Calculated properties

1. α-CsCl(110) surface (Pm$\bar{3}$m, cubic), 11.5 Å thick layer: revTPSS (remark: doubtful: it includes the strain energy of another functional's geometry) surface energy 0.13 J/m2
2. InAlN$_2$ (P3m1, trigonal), O replacing N (O$_{\mathrm{N}}$) (next to 3 Al and 1 In), 1 of 18 replaced: WC (remark: doubtful: it includes the strain energy of another functional's geometry) substitution energy -1.52 eV
3. Zr$_2$TiN$_3$ (P$\bar{3}$m1, trigonal), Hf replacing Zr (Hf$_{\mathrm{Zr}}$), 1 of 8 replaced: PBEsol lattice constant a 3.146 Å, lattice constant c 7.659 Å, mean distance from the doped site to its 6 nearest neighbours 2.226 Å, change in volume per atom -0.243 %
4. InGaO3 (R3c), Al substituting for Ga, 1 in 8: HSE06@PBE calculated widest gap near the Fermi level 3.411 eV, calculated gap between filled and empty levels 3.411 eV; vs lab value: undoped InGaO3 (β-Ga2O3 type, C2/m): band gap = 3.3 eV (approximate)
5. RuIr3O8 (Cmmm), neutral O vacancy (site 1 of 3), 24-atom cell, from the pure elements: PBE formation energy 3.25 eV
6. GaB$_2$N$_2$As(010) surface (Cm, monoclinic), 4.5 Å thick layer: PBE+D3(BJ) (remark: doubtful: it includes the strain energy of another functional's geometry) surface energy 0.97 J/m2
7. ScAlO$_3$ (C2/m, monoclinic): PBE lattice constant a 11.02 Å, lattice constant b 3.015 Å, lattice constant c 6.616 Å, density 3.761 g/cm³, mean distance to the nearest neighbour 1.925 Å, β of the conventional cell 105.4 °; vs lab value: ScAlO3 (perovskite, Pnma): density = 4.28 g/cm³
8. In2SeS (R3m), sheet, 3 layers: PBE+D3(BJ) (remark: doubtful) ionization energy 5.96 eV
9. Ti$_2$CrN$_3$ (Immm, orthorhombic): PBEsol net magnetic moment 0.31 μB/atom
10. Li3Mg3Ag2 (Amm2), In substituting for Li (site 1 of 2), 1 in 12: PBEsol density of states within about 0.4 eV of the Fermi level 0.362 states/eV per atom
11. C54-TiSi$_2$(001) surface, 12.7 Å thick layer: vdW-DF-cx work function 3.79 eV; vs lab value: TiSi2 (Fddd): work function = 3.95 eV
12. Mg$_2$ZnO$_3$(11$\bar{2}$0) surface (P$\bar{3}$m1, trigonal), 6.0 Å thick layer: PBEsol mean distance to the nearest neighbour 1.997 Å, distance between the film's outermost nuclei 4.446 Å, shortest distance between two atoms 1.975 Å